Simulation summary

wurtzite-structure AlN containing 6.25 at.% zinc and 2.08 at.% tungsten relative to total cations, zero stress, one Al44Zn3WN48 SQS supercell, coherent switching path through the planar layered-hexagonal structure
functional: r2SCAN+rVV10
mean anion displacement relative to the cations: 1.176 Å
path-averaged effective charge of an anion: -2.98 e

the aqueous cleavage of the Ge-Si bond of Ge(SiH3)2(OH)-SiH3 (a cluster model of SiGe) by OH⁻, 3 further explicit waters, etchant at 1 mol/L, direct path with no adduct
functional: ωB97M-V/C-PCM//B3LYP-D4
remark: this method missed its lab check; no saddle was found, so a constrained structure stands in for it
G_rel(TS1) for Ge-O formation, Ge-Si scission and H transfer (T = 25 °C, separated reactants = 0): 84.3 kJ mol⁻¹

amorphous InGaZnO4 (cooled at 3 K/ps), Zn atom (bonded to 4 O at 1.89 to 2.12 Å), defect-free, quenched sample 4
functional: LAK on r2SCAN geometries
remark: such values missed their lab check; a learned potential made the glass; the sign means little, as η is near 1
C_Q(⁶⁷Zn): 32.0 MHz

iridium [#225], C bound to a monovacancy, C coordinated by 5 Ir
functional: r2SCAN
lowest of the three local vibrational mode energies of C (host atoms fixed): 53 meV
second-lowest of the three local vibrational mode energies of C (host atoms fixed): 85 meV
vibrational quantum hν of C in a rigid host (stiffest of three modes): 85 meV